Computed values

Q: What does r2SCAN+rVV10 give for Rb6Tl8O6Te (R-3)?
A: The net magnetic moment is 0.00 μB per atom.